Computed values

When the monoclinic Ba2Pt2In (010) surface in C2/c (9.3 Å thick film) is calculated with r²SCAN+D3(BJ)-ATM (remark: doubtful: it includes the strain energy of another functional's geometry), the surface energy is 0.95 J/m2.
We ran r²SCAN-L on a neutral Sn antisite on the Ti site in monoclinic ZrTi2SnSe8 in C2/m (36-atom supercell, referenced to the pure elements) (remark: doubtful: it includes the strain energy of another functional's geometry) and found that its formation energy is 2.76 eV.
We ran HSE06 on a neutral P antisite on the Al site (site 2 of 2) in tetragonal InAl4P2As3 in I-4m2 (supercell size: 30 atoms) and found that its calculated widest gap near the Fermi level is 0.711 eV and its calculated gap between filled and empty levels is 0.452 eV.
When O-site F (site 3 of 3) in monoclinic CaLa2ZrO6 in P2_1/c (1-in-24 replacement) is calculated with r²SCAN+D3(BJ), the net spin moment of the cell is 1 μB and the largest spin moment on one atom is 0.278 μB.
We ran PBEsol on LaAlTaNbO8 in P2 (remark: doubtful: two programs disagree under PBEsol) and found that its electron effective mass is 5.46 m_e.
When trigonal vanadium diboride in P-3m1 is calculated with PBEsol+DMFT, the largest lasting moment of a d shell in the paramagnet is 0.118 μB and the largest instantaneous moment of a d shell is 1.762 μB.
When a neutral Ga-on-P antisite (site 4 of 7) in Ga5Al2P7 in Cm (42-atom cell) is calculated with LDA (remark: doubtful: the moment doesn't fit the electron count, so bands are partly filled on this k-mesh), the net spin moment of the cell is 0.928 μB and the largest spin moment on one atom is 0.107 μB.
We ran HISS on a neutral vacant As site in rhombohedral InAl4P4As in R3m (supercell size: 40 atoms) (remark: doubtful) and found that its calculated widest gap near the Fermi level is 0.860 eV, its net spin moment of the cell is 0.500 μB and its largest spin moment on one atom is 0.055 μB.